compound; space group; case; theory; remark; result
NH2/NH-terminated amorphous Si3N4 (4.3 NH2/nm², 4.3 NH/nm²); -; "reaction N-H* + HfCl4 → N-HfCl3* + HCl at a full inhibitor layer of 2,2,6,6-tetramethyl-3,5-heptanedione (enol) (bound by Hthd + NH2* → C11H19O2* + NH3; 1.7 per nm²), 1.16 nm² cell"; r2SCAN+rVV10; "one patch of a glass that a learned potential made; the slab has a lower form"; "Bader charge of the reacting N atom at the transition state -2.15 e; Bader charge of the reacting H atom at the transition state 0.34 e; Bader charge of the reacting Hf atom at the transition state 2.50 e; Bader charge of the reacting Cl atom at the transition state -0.37 e"
amorphous oxide of In and Zn in the atomic ratio 2:1; -; "O atom (bonded to 3 In and 1 Zn; to 4 In and 1 Zn without the defect; 3.99 Å from the defect) at an O vacancy (charge 0; the missing O was bonded to 3 In; nearest metals In at 1.7 Å, In at 1.8 Å, In at 2.8 Å, In at 3.3 Å and In at 3.7 Å)"; r²SCAN; "such values missed their lab check; a learned potential made the glass"; "quadrupole coupling C_Q of ¹⁷O 2.49 MHz; field-gradient asymmetry η 0.54"
bare TiN(100); -; "tricarbonyl(2,3-dimethylbutadiene)ruthenium adsorbed on a full inhibitor layer of butylphosphonic acid (bound by BuPO3H2 → PC4H10O3* + ½ H2; 5.6 per nm²), less one molecule per cell,, 1.78 nm² cell"; optB88-vdW//r2SCAN+rVV10; "not checked against measurements; its electronic state is in doubt"; molecular adsorption energy (negative if bound) -0.75 eV
polar orthorhombic (Pca21) HfO2 with Sn on 18.8% of the cation sites; -; stress-free, one quasi-random Hf26Sn6O64 cell, single domain, axis 1 the long one and 3 along the polarization as counted from fluorite; r2SCAN+rVV10; not checked against measurements; "elastic constant C11 263 GPa; elastic constant C22 392 GPa; elastic constant C33 371 GPa; elastic constant C23 112 GPa; elastic constant C13 45 GPa; elastic constant C12 103 GPa"
D022 vanadium trialuminide; -; r2SCAN structure; GGA-PBEsol; -; mean Fermi velocity 2.55 ×10⁵ m/s
gaseous Ti(NEtMe)4⁺; -; doublet, cation of: tetrakis(ethylmethylamido)titanium; ωB97X-D3(BJ); -; "shortest Ti-N distance (center to ligand) 1.851 Å; longest Ti-N distance (center to ligand) 2.124 Å; smallest N-Ti-N angle 104 degrees; largest N-Ti-N angle 113 degrees"
Ge–O bond cleavage in GeH2(SiH3)-OH (a cluster model of SiGe) by F⁻ in aqueous solution; -; 3 further explicit waters, etchant at 1 mol/L, associative path; LC-ωPBE-D3(BJ)/SMD//B3LYP-D4; "this method missed its lab check; rough, as its top isn't a saddle"; "Gibbs energy barrier at 25 °C (largest rise from the reactants or any minimum reached first) 86.9 kJ/mol; log10 of the Eyring rate per bond in s⁻¹ (25 °C, 1 mol/L of etchant) -2.4"
O(ads) on Ti5Si3(0001), Si/Ti-terminated; -; -; rev-vdW-DF2; "the program warned about an electronic state; an adsorbed atom has sunk below the surface"; shortest bond from adsorbate O to surface Ti 2.10 Å
CO2 adsorbed on Mo(321); -; -; rev-vdW-DF2; -; "zero-point energy change on adsorption -0.02 eV; net Bader charge on the adsorbate -1.40 e; work function change on adsorption (one adsorbate per 1.11 nm²) 0.17 eV; highest harmonic wavenumber of the adsorbate 1140 cm-1"
dissociative electron capture by gaseous IrO2F to give IrOF⁻ and atomic oxygen; -; -; PBE0-D3(BJ)//ωB97X-D3(BJ); not checked against measurements; thermochemical threshold energy at 0 K 1.79 eV
amorphous In-Ga-Zn oxide (In:Ga:Zn = 3:1:1); -; "O atom (bonded to 2 In, 1 Ga and 1 Zn; 4.00 Å from the defect) at interstitial H (charge -1; as a hydroxyl; nearest metals In at 2.4 Å, In at 2.5 Å, In at 2.9 Å, Ga at 2.9 Å and Ga at 3.3 Å)"; HSE06 on r2SCAN geometries; "such values missed their lab check; a learned potential made the glass; metals trap two of the electrons, and in HSE06 such forms are almost never as stable as charge +1"; quadrupole coupling C_Q of ¹⁷O 2.53 MHz
bare Ir(111); -; "reaction Ru(tmm)(CO)3 → C7H5O3Ru* + H* (by C-H scission; Ru(tmm)(CO)3 = tricarbonyl(trimethylenemethane)ruthenium), 1.02 nm² cell, gas at 10 Pa"; transition-state theory on r2SCAN+rVV10; "this method missed its lab check on sticking probabilities; assumes that the H is carried off; the adsorbed molecule has a nearly broken bond; with estimated vibrations"; "log10 of the net rate per site in s⁻¹, ignoring competing reactions (150 °C) 4.2; log10 of the net rate per site in s⁻¹, ignoring competing reactions (250 °C) 4.2; log10 of the net rate per site in s⁻¹, ignoring competing reactions (350 °C) 4.1; log10 of the net rate per site in s⁻¹, ignoring competing reactions (450 °C) 4.1"
a free-standing (111) film of 2 cation layers cut from monoclinic (P21/c) Hf0.5Zr0.5O2; -; Hf and Zr in alternate planes, with 4 H2O taken up on each face per 49 Å² cell; r2SCAN+rVV10; "not checked against measurements; sensitive to the arrangement of H"; "mean bond length of OH bound to 2 cations (at the face with the higher vacuum level) 2.15 Å; mean Bader charge of OH bound to 2 cations (at the face with the higher vacuum level) -0.70 e; mean bond length of H2O bound to 1 cation (at the face with the higher vacuum level) 2.42 Å; mean Bader charge of H2O bound to 1 cation (at the face with the higher vacuum level) 0.01 e"
amorphous oxide of In and Ga in the atomic ratio 3:1; -; "O atom (bonded to 2 In and 1 Ga; to 3 In and 1 Ga without the defect; 2.60 Å from the defect) at interstitial H (charge +1; as a hydroxyl; nearest metals Ga at 2.3 Å, In at 2.6 Å, In at 2.8 Å, In at 3.0 Å and In at 3.0 Å)"; r²SCAN; "such values missed their lab check; a learned potential made the glass"; "quadrupole coupling C_Q of ¹⁷O 5.95 MHz; field-gradient asymmetry η 0.46"
HfSi (hafnium monosilicide); Pnma; (101) face, outer planes as cut: Hf/HfSi/Si/Si at depths of 0.0/1.1/1.5/2.3 Å, axes: 6.9 × 3.8 × 5.2 Å; optB88-vdW//rev-vdW-DF2; not checked against measurements; surface energy 2.5 J/m²
wurtzite-structure AlN with 33.3% of its cation sites occupied by Lu; -; (0001) film at +1% biaxial strain, one quasi-random Al32Lu16N48 cell; GGA-PBEsol; the same calculation in r2SCAN+rVV10 missed its lab check; electromechanical coupling kt² 22.1 %